Computed values

When Hᵢ in cubic boron monoarsenide [F-43m] is calculated with G0W0 from r2SCAN + r2SCAN relaxation energies (remark: not converged with the cell's size; not checked against measurements), the (+/0) CTL above the VBM is 0.81 eV and the (0/-) CTL above the VBM is 1.11 eV.
When Siᵢ in zinc-blende cadmium monosulfide [F-43m] is calculated with r2SCAN with HSE06 band edges (remark: a lower state may be missing; the guest may have taken a host atom's site; an unsure finite-size correction), the (4+/2+) CTL above the VBM is 0.98 eV and the (4+/2+) CTL below the CBM is 1.13 eV.
When Pd_Al in aluminium nitride (AlN) (in its lowest form at each charge) is calculated with DD-r2SCAN (remark: not checked against measurements), the (+/0) CTL above the VBM is 1.50 eV, the linear pressure coefficient of ε(+1/0) − E_VBM is 11 meV/GPa and the pressure coefficient of the (+1/0) transition level relative to the conduction band, as depth below the CBM is 32 meV/GPa.
We ran r2SCAN with HSE06 band edges + a polaron self-interaction correction on Mo_Ti in tetragonal barium metatitanate [P4mm] (remark: the perfect host is probably unstable at 0 K; less sure for a partly filled d or f shell; the host's gap is unsure) and found that its (2+/+) CTL above the VBM is 2.46 eV, its (2+/+) CTL below the CBM is 0.85 eV, its (+/-) CTL above the VBM is 2.75 eV and its (+/-) CTL below the CBM is 0.55 eV.
We ran r2SCAN with HSE06 band edges on Ruᵢ in cubic boron nitride (remark: a lower state may be missing; less sure for a partly filled d or f shell; an unsure finite-size correction; a charge may not be stable; the host's gap may be too narrow) and found that its (2+/+) CTL above the VBM is 3.68 eV and its (2+/+) CTL below the CBM is 2.11 eV.
When Ta_Ge in zinc-blende Ge₀.₅Si₀.₅ [F-43m] is calculated with HSE (remark: spin-orbit coupling matters here, and is left out; less sure for a partly filled d or f shell), the (0/-) CTL above the VBM is 0.55 eV and the (0/-) CTL below the CBM is 0.55 eV.
When Li_Hf in m-hafnium(IV) oxide (net spin 2 μB at charge +1 and 1 μB at charge 0) is calculated with HISS (remark: the same atoms are lower as another defect; this method missed its lab check), the (+/0) CTL above the VBM is 1.17 eV and the (+/0) CTL below the CBM is 5.41 eV.
We ran HSE on free-standing 2H-MoS₂ monolayer with an adsorbed Mo atom (remark: the same atoms are lower as another defect; such values missed their lab check) and found that its (+/0) CTL above the VBM is 1.55 eV, its (+/0) CTL below the CBM is 0.67 eV, its absolute (+1/0) transition level (vacuum level = 0) is -4.82 eV, its (0/-) CTL above the VBM is 2.39 eV, its (0/-) CTL below the CBM is -0.17 eV and its absolute (0/-1) transition level (vacuum level = 0) is -3.99 eV.